Simulation summary

| Formula | Symmetry | Method | Result |
|---|---|---|---|
| beta-GeS2 | P21/c | r2SCAN+rVV10 | rms displacement along one axis at 298 K (Ge) 0.133 Å; rms displacement along one axis at 298 K (S) 0.158 Å |
| skutterudite iridium triphosphide | - | r2SCAN | rms displacement along one axis at 298 K (Ir) 0.046 Å; rms displacement along one axis at 298 K (P) 0.056 Å |
| AgF$_6$IrMg | P$\bar{3}$1c, trigonal | r2SCAN | rms displacement along one axis at 298 K (Ag) 0.123 Å; rms displacement along one axis at 298 K (Mg) 0.114 Å; rms displacement along one axis at 298 K (Ir) 0.100 Å; rms displacement along one axis at 298 K (F) 0.136 Å |
| G-phase Al$_{12}$Mn | - | r2SCAN | rms displacement along one axis at 298 K (Mn) 0.065 Å; rms displacement along one axis at 298 K (Al) 0.085 Å |
| potassium calcium fluorocarbonate (KCa(CO$_3$)F) | P$\bar{6}$m2, hexagonal | r2SCAN | rms displacement along one axis at 298 K (K) 0.121 Å; rms displacement along one axis at 298 K (Ca) 0.091 Å; rms displacement along one axis at 298 K (C) 0.093 Å; rms displacement along one axis at 298 K (O) 0.121 Å; rms displacement along one axis at 298 K (F) 0.150 Å |
| maleevite (B$_2$BaO$_8$Si$_2$) | - | r2SCAN | rms displacement along one axis at 298 K (Ba) 0.083 Å; rms displacement along one axis at 298 K (Si) 0.060 Å; rms displacement along one axis at 298 K (B) 0.069 Å; rms displacement along one axis at 298 K (O) 0.083 Å |
| AgBa | Pnma, orthorhombic | r2SCAN | rms displacement along one axis at 298 K (Ba) 0.141 Å; rms displacement along one axis at 298 K (Ag) 0.149 Å |
| yttrium sulfofluoride (YSF) | R$\bar{3}$m, rhombohedral | r2SCAN | rms displacement along one axis at 298 K (Y) 0.084 Å; rms displacement along one axis at 298 K (S) 0.090 Å; rms displacement along one axis at 298 K (F) 0.110 Å |
| Cu$_2$In$_2$S$_3$Te | C2, monoclinic | r2SCAN | rms displacement along one axis at 298 K (Cu) 0.133 Å; rms displacement along one axis at 298 K (In) 0.108 Å; rms displacement along one axis at 298 K (Te) 0.103 Å; rms displacement along one axis at 298 K (S) 0.103 Å |
| AlLa$_2$N$_3$ | C2/c, monoclinic | r2SCAN | rms displacement along one axis at 298 K (La) 0.073 Å; rms displacement along one axis at 298 K (Al) 0.063 Å; rms displacement along one axis at 298 K (N) 0.085 Å |
| CuScSe$_3$Sr | Cmcm, orthorhombic | r2SCAN | rms displacement along one axis at 298 K (Sr) 0.116 Å; rms displacement along one axis at 298 K (Cu) 0.117 Å; rms displacement along one axis at 298 K (Sc) 0.096 Å; rms displacement along one axis at 298 K (Se) 0.092 Å |
| SrCaS2 | P4/nmm | r2SCAN+rVV10 | rms displacement along one axis at 298 K (Sr) 0.086 Å; rms displacement along one axis at 298 K (Ca) 0.095 Å; rms displacement along one axis at 298 K (S) 0.090 Å |
| Rb2NiO2 | I4/mmm | r2SCAN+U | rms displacement along one axis at 298 K (Rb) 0.140 Å; rms displacement along one axis at 298 K (Ni) 0.128 Å; rms displacement along one axis at 298 K (O) 0.149 Å |
| zinc-blende indium monoarsenide | - | r2SCAN+rVV10 | rms displacement along one axis at 298 K (In) 0.110 Å; rms displacement along one axis at 298 K (As) 0.101 Å |
| AgCuO$_4$P | I$\bar{4}$, tetragonal | r2SCAN | rms displacement along one axis at 298 K (Ag) 0.114 Å; rms displacement along one axis at 298 K (Cu) 0.100 Å; rms displacement along one axis at 298 K (P) 0.083 Å; rms displacement along one axis at 298 K (O) 0.109 Å |
| AgRhS$_4$Sn | Imma, orthorhombic | r2SCAN | rms displacement along one axis at 298 K (Ag) 0.118 Å; rms displacement along one axis at 298 K (Rh) 0.069 Å; rms displacement along one axis at 298 K (Sn) 0.086 Å; rms displacement along one axis at 298 K (S) 0.083 Å |
| Ag$_2$LaO$_4$ | C2/c, monoclinic | r2SCAN | rms displacement along one axis at 298 K (Ag) 0.075 Å; rms displacement along one axis at 298 K (La) 0.075 Å; rms displacement along one axis at 298 K (O) 0.089 Å |
| FeInLa$_3$S$_7$ | P6$_3$, hexagonal | r2SCAN | rms displacement along one axis at 298 K (La) 0.101 Å; rms displacement along one axis at 298 K (Fe) 0.115 Å; rms displacement along one axis at 298 K (In) 0.105 Å; rms displacement along one axis at 298 K (S) 0.103 Å |
| δ-aluminum oxide hydroxide | Pmn2$_1$, orthorhombic | r2SCAN | rms displacement along one axis at 298 K (Al) 0.055 Å; rms displacement along one axis at 298 K (O) 0.060 Å; rms displacement along one axis at 298 K (H) 0.117 Å |
| Al$_{16}$Ru$_7$Sc$_6$ | Fm$\bar{3}$m, cubic | r2SCAN | rms displacement along one axis at 298 K (Sc) 0.084 Å; rms displacement along one axis at 298 K (Ru) 0.068 Å; rms displacement along one axis at 298 K (Al) 0.075 Å |
| YTeO3(NO3) | Cmce | r2SCAN+rVV10 | rms displacement along one axis at 298 K (Y) 0.089 Å; rms displacement along one axis at 298 K (N) 0.122 Å; rms displacement along one axis at 298 K (Te) 0.083 Å; rms displacement along one axis at 298 K (O) 0.137 Å |
| 1T-ZrSe2 | P-3m1 | r2SCAN+rVV10 | rms displacement along one axis at 298 K (Zr) 0.101 Å; rms displacement along one axis at 298 K (Se) 0.095 Å |
| Y4OsBr4 | C2/c | r2SCAN+rVV10 | rms displacement along one axis at 298 K (Y) 0.090 Å; rms displacement along one axis at 298 K (Os) 0.075 Å; rms displacement along one axis at 298 K (Br) 0.117 Å |
| B2 CoTi | Pm$\bar{3}$m, cubic | r2SCAN | rms displacement along one axis at 298 K (Ti) 0.065 Å; rms displacement along one axis at 298 K (Co) 0.070 Å |